{"formula": "CaF2-type NiSi2", "case": "biaxially strained by +3% in the (001) plane", "xc": "GFN1-xTB (tight binding)", "E_strained − E_unstrained [meV atom⁻¹]": 1.300, "average of the two in-plane principal stresses (tension taken as positive) [GPa]": 0.892}